DFT results

Compound, Space group, Method, Result
LaAlSi, I-4m2, r2SCAN, principal EFG component Vzz at the Al site 0.87 ×10²¹ V/m²; asymmetry parameter of the electric field gradient at Al 0.44; magnitude of CQ(Al) 3.08 MHz; highest ν_NQR(Al) 0.894 MHz; principal EFG component Vzz at the Si site -2.03 ×10²¹ V/m²; asymmetry parameter of the electric field gradient at Si 0.69
C6H13NO3, P-1, HSE06, computed min. direct gap 6.52 eV; computed fundamental gap including spin–orbit effects 6.51 eV